LDA predicts that PbMgS2 (space group P3m1) has a lowest Γ-point phonon frequency excluding acoustic modes (imaginary reported as negative) of 16.73 1/cm.

PET-OMat-S (machine-learned potential) predicts that Mg3P2 (space group P-3m1, no. 164) has a Voigt–Reuss–Hill shear modulus of 26.45 GPa, a Young's modulus E in the Hill approximation of 69.42 GPa, an elastic stiffness coefficient c11 of 115.7 GPa, an elastic stiffness coefficient c12 of 51.95 GPa, an elastic stiffness coefficient c13 of 33.00 GPa and an elastic stiffness coefficient c33 of 95.14 GPa.

PBE+U gives Co2MgRb3F9 (space group P4/mmm, no. 123) a highest spin moment of any atom of 2.800 μB.

In experiments on unstrained BN (hexagonal, P63/mmc), the band gap is 5.97 eV (bulk). HSE06@PBE gives w-BN (space group P6_3mc, no. 186) (ε_biax = +1.5% in the (0001) plane, all other strains zero) a calculated E_gap of 6.7 eV.

PET-OMat-S (machine-learned potential) gives AlN (space group F-43m) a total energy with respect to the P63/mmc structure of -93.15 meV per atom.

PBEsol predicts that C40 TiSi2 (space group P6222) has an electronic density of states near the Fermi level (within about 0.2 eV) of 0.419 states/eV per atom.

PBEsol predicts that SnZnLi2H8 (space group P-1, no. 2) (under 5 GPa pressure) has a density of 3.376 g cm⁻³, a mean nearest-neighbour distance of 1.708 angstrom and a ⟨d⟩ from the Sn site to its 9 NNs of 2.228 angstrom.

PBE predicts that ZnSrTe2 (space group P3m1, no. 156) (under 0.5 GPa pressure) has an effective mass of electrons of 0.11 m₀.